Simulation summary

| Formula | Symmetry | System | experiment | Functional | Remark | Result |
|---|---|---|---|---|---|---|
| trigonal Mo3Se3Te5W | P3m1, no. 156 | - | - | DFT (PBEsol) | - | calculated highest occupied to lowest unoccupied eigenvalue gap 0.129 eV |
| monoclinic HfO8P2Sr | C2/m, no. 12 | neutral interstitial O, 36-atom host supercell | - | DD-RSH-CAM+SOC | - | calculated largest spacing between adjacent energy levels near the Fermi level 8.741 eV; calculated highest occupied to lowest unoccupied eigenvalue gap 8.741 eV |
| HfCoAl2 intermetallic | - | film with its surfaces parallel to the (001) planes, ~13 Å thick, indexed on the ordered crystal's axes | - | HISS | - | workfunction 3.9 eV |
| tetragonal nickel gallium oxide Ni2GaO4 | I41/amd, no. 141 | Ge substitutional on Ga, 1 of 4 replaced | - | DFT-LDA | doubtful: it includes the strain energy of another functional's geometry | substitutional energy 0.4 eV |
| HfSn4S9Se | - | sheet | - | MVS | - | calculated largest spacing between adjacent energy levels near the Fermi level 1.395 eV; calculated highest occupied to lowest unoccupied eigenvalue gap 1.395 eV |
| Ru2CoNi | P-6m2 | (11-20) surface, 3.9 Å film | - | HSE06 hybrid DFT | - | average DOS within approximately ±0.2 eV of the Fermi level 0.347 states/eV per atom; electron spin polarization in an energy window around EF -25.20 %; maximum site-projected spin moment 2.216 μB |
| beta-BeO | - | Ge substitutional on Be, 1 of 16 replaced | - | DFT-LDA | - | onset energy of strong light absorption (abs. coeff. 10/μm) 3.782 eV; power reflection coefficient at 589 nm 9.706 %; index of refraction n for 589 nm light 1.905; k at 589 nm 0.000; index of refraction n for 193 nm light 2.071; k at 193 nm 0.029 |
| tetragonal Hf3MnIr2 intermetallic | P4/mmm, no. 123 | - | - | TM | - | average DOS within approximately ±0.4 eV of the Fermi level 0.482 states/eV per atom |
| monoclinic cadmium mercury zinc telluride CdHgZn2Te4 | Pm, no. 6 | - | - | DFT (PBEsol) | - | incompressibility 45 GPa |
| trigonal SbTe | P-3m1, no. 164 | Cd substitutional on Sb (site 1 of 3), 1 of 18 replaced | - | HSE06 hybrid DFT | - | calculated highest occupied to lowest unoccupied eigenvalue gap 0.000 eV |
| stannite-type Cu2S4SnZn | - | Nb substitutional on Zn, 1 of 4 replaced | - | r2SCAN meta-GGA | - | length of lattice vector a 5.525 Å; unit cell dimension c 10.66 Å; average bond length at the dopant site (4 nearest neighbors) 2.314 Å; volume change per atom 2.632 % |
| rhombohedral CSi3Sn | R3m, no. 160 | (11-20) facet, 7.4 Å slab | - | DFT (PBEsol) | doubtful: the cell isn't fully relaxed | average DOS within approximately ±0.2 eV of the Fermi level 0.262 states/eV per atom |
| Au3Ag | Pmm2 | - | - | HSE06 hybrid DFT | - | average DOS within approximately ±0.4 eV of the Fermi level 0.216 states/eV per atom |
| hexagonal RhAl2 intermetallic | P-62m, no. 189 | - | - | r2SCAN meta-GGA | - | average DOS within approximately ±0.4 eV of the Fermi level 0.274 states/eV per atom |
| tetragonal Sc4IrZn3 intermetallic | P4/mmm, no. 123 | neutral Sc on the Zn site (site 1 of 3), relative to the pure elements, supercell of 32 atoms | - | r2SCAN meta-GGA | - | ΔEf 2.0 eV |
| monoclinic Br4F2Rb2Ta | C2/m, no. 12 | - | - | PET-MAD-S 1.6 (machine-learned potential) | - | lowest optical-branch frequency at the BZ center (negative for an imaginary mode) 32.50 cm-1 |
| trigonal MgScCu2Ga2 intermetallic | P-3m1, no. 164 | (11-20) facet, 6.4 Å slab | - | DFT (PBEsol) | - | average DOS within approximately ±0.2 eV of the Fermi level 0.659 states/eV per atom |
| PoSe3 | Im-3m | (001) surface, 11.7 Å film | - | HSE12s | - | calculated bandgap energy 0.0 eV |
| tetragonal TaRu5Al4 intermetallic | P4/mmm, no. 123 | Cu substitutional on Ru (next to 4 Al, 6 Ru and 4 Ta), 1 of 20 replaced | - | r2SCAN meta-GGA | - | substitutional energy 1.2 eV |
| MnCo2Ge | Fm-3m | Li substituting for Mn, 1 in 8 | - | DFT-LDA | - | average DOS within approximately ±0.4 eV of the Fermi level 0.516 states/eV per atom; electron spin polarization in an energy window around EF 41.69 %; total spin moment per cell 34.04 μB; maximum site-projected spin moment 2.826 μB |
| tetragonal ordered ZnSe0.5Te0.5 | I-42d, no. 122 | (110) facet, 18.6 Å slab | - | HSE06 hybrid DFT | - | IP 6.0 eV |
| trigonal strontium zinc oxide SrZnO2 | P3121, no. 152 | neutral interstitial Zn, relative to the pure elements, supercell of 36 atoms | - | HSE06 hybrid DFT | doubtful: it includes the strain energy of another functional's geometry | ΔEf 2.8 eV |
| Pd6Pt2Zn3Cd | I4mm | - | - | HSEsol | - | calculated bandgap energy 0.0 eV |
| monoclinic Bi3K4S4SbSe4 | Cm, no. 8 | - | - | r2SCAN meta-GGA | doubtful: it includes the strain energy of another functional's geometry | KBiSSe–KSbSSe mixing energy (Cm endmembers as reference) 1.859 meV atom⁻¹ |
| monoclinic cadmium arsenide CdAs2 | P21/c, no. 14 | (001) facet, 4.1 Å slab | - | HSE06 hybrid DFT | - | calculated direct band gap 1.265 eV |
| rhombohedral CaGe2P2 | R-3m, no. 166 | ultrathin sheet, layer count 2 | - | r2SCAN+rVV10 | - | average DOS within approximately ±0.2 eV of the Fermi level 0.075 states/eV per atom |
| Sc2S3 | Fddd | (001) surface, 5.5 Å film | bulk Sc2S3 (Fddd): band gap 2.8 eV | DFT (PBEsol) | - | calculated bandgap energy 1.4 eV |
| trigonal Br2ClRb3 | P-3m1, no. 164 | - | - | DD-PBE0 | - | calculated bandgap energy 7.6 eV |
| monoclinic Au2Cu3InSn6 intermetallic | Cm, no. 8 | neutral Sn vacancy (next to 4 Au and 2 Cu), 36-atom host supercell | - | r2SCAN+D3(BJ)+SOC | - | average DOS within approximately ±0.4 eV of the Fermi level 0.349 states/eV per atom |
| orthorhombic B6CLi | Amm2, no. 38 | neutral B vacancy (site 2 of 5), relative to the pure elements, supercell of 64 atoms | - | PET-OMat-S+D3(BJ) (machine-learned potential) | - | ΔEf 5.0 eV |
| tetragonal YC2 | I4/mmm | Hf substituting for Y, 1 in 8 | - | DFT-LDA | doubtful: it includes the strain energy of another functional's geometry | substitutional energy 0.8 eV |
| rhombohedral bismuth iron aluminum oxide BiFeAl2O6 | R3, no. 146 | neutral O vacancy (3-fold site), relative to the pure elements, supercell of 40 atoms | - | r2SCAN+rVV10 | not the ground state; doubtful: a label or description may not fit the structure that was computed | ΔEf 3.9 eV |